Simulation summary

According to transition-state theory on r2SCAN+rVV10, the reaction [C5H4N]* + HfCl4 → Cl* + [C5H4N]HfCl3* at a full inhibitor layer of pyridine (bound by pyridine → C5H4N* + ½ H2; 4.7 per nm²) on clean (110) facet of W (supercell area 1.48 nm², p_gas = 10 Pa) (remark: not checked against measurements; a higher saddle may lie on the way; with estimated vibrations) has a log10 of the attempt frequency for reaction from the adsorbed state in s⁻¹ at 250 °C of 13.1. At the ωB97X-D3(BJ) level, MoO2Cl2 + SiH(CH3)3 → MoH(O)2Cl + SiCl(CH3)3 (gas-phase ligand exchange) shows a ΔS‡ (298 K, 1 bar, singlet path, vs. separated reactants) of -171.2 J/(mol K) and a change in zero-point energy on going from the free reactants to the singlet transition state of 3.6 kJ/mol. At the RPBE//r2SCAN+rVV10 level, the reaction HF(g) → F(surface) + 1/2 H2(g) on Mo(110) precovered with 0.5 ML O in threefold hollow sites (2×1), with 3.6 F/nm² then adsorbed (1.12 nm² supercell) (remark: r2SCAN+rVV10 missed its lab check) shows a coverage-averaged reaction energy, 0 → this coverage of -0.65 eV. At the ωB97M-V//ωB97X-D3(BJ) level, gaseous SnCl2(dmae) (name: dichloro(2-dimethylaminoethoxo)tin) (remark: not checked against measurements) shows an adiabatic electron affinity (AEA) of 3.06 eV. According to harmonic transition-state theory on RPBE//rev-vdW-DF2, SiIN(C(CH3)(NCH(CH3)2))(CH(CH3)2)* decomposition to SiI* and iPr-amd* on NiSi(111) with Ni/Si termination (iPr-amd: N,N'-diisopropylacetamidinate) (remark: the surface itself rearranges; the saddle has no imaginary mode on a rigid slab; the saddle is mainly another motion than the bond's breaking) has a log10 of the forward rate constant in s⁻¹ at 200 °C of 12.6, a log10 of the forward rate constant in s⁻¹ at 300 °C of 12.6 and a log10 of the forward rate constant in s⁻¹ at 400 °C of 12.7. According to r2SCAN+rVV10, the etch step (*N)2(*NH)SiF + MeOH(g) → (*N)2SiF(OCH3)···*NH2 (MeOH adding across the Si-N back bond (to *NH)) on β-Si3N4(0001) with surface densities of 6.0 NH2/nm² and 6.0 NH/nm² (1.50 nm² supercell) (remark: not checked against measurements) has an adsorption energy E_ads prior to reaction, with negative values for exothermic adsorption of -0.50 eV and an E(product) − E(separated reactants) of 0.58 eV. According to DFT-r2SCAN, hydrogen interstitial defect in a-Ga-Zn-O, Ga/Zn = 1/5 (sample #6 (150 atoms), Fermi level at the CBM, relative to ½H2) (remark: a learned potential made the glass; the activation energy is too high, to judge by measurements) has a combined formation (lowest) and long-range migration energy, E_f + Eb, in the +1 charge state of 0.19 eV. According to RPBE, substitutional Pt on the Si site in niobium disilicide (P6_222) (remark: not checked against measurements) has a formation energy relative to the most stable Pt site in the extreme Nb-rich limit, where a native defect has zero formation energy of 0.00 eV, a formation energy relative to the most stable Pt site in the extreme Si-rich limit, where a native defect has zero formation energy of 3.42 eV and a defect formation energy relative to the lowest-energy Pt site, with chemical potentials halfway between their extremes of 0.28 eV. According to optB88-vdW//r2SCAN+rVV10, the reaction PCl3 → PCl2* + Cl* on bare Si0.5Ge0.5(100), with buckled dimers (p(2×2)) (1.22 nm² cell) (remark: not checked against measurements; one random arrangement of the alloy) has a ΔE, separated reactants → adsorbed products of -2.66 eV. According to r2SCAN+rVV10, H adsorbed on clean Cu(110), coverage 8.4 nm⁻² (0.72 nm² supercell) (remark: this method missed its lab check on level shifts) has an electronic work function of 5.05 eV and a Δφ vs. the unmodified surface of 0.51 eV. According to DFT-HSE06, interstitial Ta in 4H-SiC (P63mc) (net spin 1 μB at charge +4 and 0 μB at charge +3) (remark: the same atoms are lower as another defect; an unsure charge correction) has a (4+/3+) transition level above the valence band of 0.26 eV and a (4+/3+) transition level below the conduction band of 2.88 eV. At the DFT-r2SCAN level, a Zn atom (bonded to 5 O; 2.11 Å from the defect) at an O vacancy (charge +2; the missing O was bonded to 3 In and 1 Zn; nearest metals Zn at 2.1 Å, In at 2.2 Å, In at 2.5 Å, In at 2.7 Å and Zn at 3.4 Å) in amorphous In-Zn-O with In:Zn = 1:1 (remark: such values missed their lab check; a learned potential made the glass) shows a ⁶⁷Zn quadrupolar coupling constant C_Q of -21.2 MHz and an electric field gradient asymmetry parameter of 0.63. At the PBE0-D3(BJ)//ωB97X-D3(BJ) level, the gas-phase ion-pair formation e⁻ + Sn(vinyl)3 → Sn(vinyl)2⁺ + C2H3⁻ + e⁻ (remark: not checked against measurements) shows a thermochemical threshold at 0 K of 8.95 eV. According to DFT-r2SCAN, an O atom (bonded to 2 In and 1 Zn; 3.07 Å from the defect) at an O vacancy (charge 0; the missing O was bonded to 1 In and 3 Zn; nearest metals In at 1.7 Å, Zn at 2.0 Å, Zn at 2.3 Å, Zn at 2.5 Å and Zn at 3.4 Å) in amorphous In-Ga-Zn oxide (In:Ga:Zn = 3:1:2) (remark: not checked against measurements; a learned potential made the glass; it may ionize in a larger cell; with the core hole its sign may differ) has an initial-state O 1s binding energy relative to the average for oxygen in the defect-free film of -0.03 eV and an initial-state O 1s core-level binding energy shift relative to the same atom in the defect-free structure of -0.06 eV. At the DFT-r2SCAN level, substitutional F on the O site in bromellite (beryllium monoxide) (remark: this charge state isn't settled) shows a nearest-neighbour distance dNN of F (neighbour: Be), charge -3 of 1.52 Å and an off-center displacement of F (charge state -3) of 1.12 Å. At the r2SCAN-D4//ωB97X-D3(BJ) level, gaseous TaCl2Br (name: bromodichlorotantalum) (remark: not checked against measurements; a ground state's spin is unsure) shows a VIE of 7.56 eV, an adiabatic ionization potential of 7.29 eV, an EA_vert of 1.29 eV and an adiabatic electron affinity (AEA) of 1.47 eV. According to LAK on r2SCAN geometries, an O atom (bonded to 2 In, 1 Ga and 1 Zn; 3.28 Å from the defect) at interstitial H (charge +1; as a hydroxyl; nearest metals In at 2.6 Å, In at 2.7 Å, In at 2.8 Å, Ga at 2.8 Å and In at 3.0 Å) in a-InGaZnO (In:Ga:Zn = 3:1:1) (remark: such values missed their lab check; a learned potential made the glass) has a ¹⁷O NMR quadrupolar coupling parameter C_Q of 1.81 MHz. According to rev-vdW-DF2, the elementary step SiCl4* → SiCl3* + Cl* at the Co/Si-terminated (110) surface of CoSi2 (remark: the saddle is mainly another motion than the bond's breaking) has a transition-state Si–Cl bond length for the bond being broken of 2.06 Å, a modulus of the imaginary harmonic frequency of the transition structure on a rigid slab of 98 cm-1, a Q_ads^TS (Bader, net) of -0.22 e and a ΔZPE‡ (forward) of -0.02 eV. According to ωB97M-V//ωB97X-D3(BJ), the gas-phase dissociation AlMe(tBu)⁻ → AlMe + tBu⁻ (remark: not checked against measurements) has a ΔE_diss(0 K) of 2.42 eV. According to DFT-r2SCAN, a Zn atom (bonded to 4 O; 3.76 Å from the defect) at interstitial H (charge -1; as H on metal; nearest metals In at 1.9 Å, In at 1.9 Å, Ga at 2.8 Å, Ga at 2.8 Å and Zn at 3.2 Å) in amorphous InGaZnO4 (remark: not checked against measurements; a learned potential made the glass; usually not the lowest form at this charge; includes a lasting rearrangement of the glass; without the cell's charged background, about 0.2 eV higher per unit of positive charge; with the core hole its sign may differ) has an initial-state Zn 1s binding energy relative to the average for zinc in the defect-free film of 0.21 eV and an initial-state Zn 1s core-level binding energy shift relative to the same atom in the defect-free structure of -0.25 eV. According to rev-vdW-DF2, HCOOH on an otherwise clean Ru(0001) surface (not dissociated, surface concentration 0.99E14 cm-2) (remark: the same calculation in r2SCAN+rVV10 missed its lab check; at best metastable, as a reacted form is lower in r2SCAN+rVV10) has an electronic adsorption energy ΔE_ads, exothermic negative of -0.84 eV. According to HSE06 on r2SCAN+rVV10 geometries, the SnS-type SnSe monolayer (under +2% biaxial strain, relaxed from a polar initial structure) (remark: not checked against measurements) has a computed band gap of 1.83 eV. According to ωB97M-V//r2SCAN+rVV10 with a CCSD(T) cluster correction, the etch step (*O)2SiF2 + ClF3(g) → (*O)SiF3 + *OClF2 (ClF3 breaking the Si-O back bond) on α-quartz SiO2(0001) with 9.7 F per nm² (1.44 nm² supercell) (remark: not checked against measurements; other bonds change too) has an E(product) − E(separated reactants) of 0.45 eV. At the DFT-PBEsol level, interstitially dissolved O at the (114)[1-10] symmetric tilt boundary in C11b MoSi2 (Γ = 1/0.81 atoms/nm²) (remark: not checked against measurements) shows a segregation energy at the most stable site, relative to an interstitial site in bulk MoSi2 (negative = favourable) of -2.56 eV.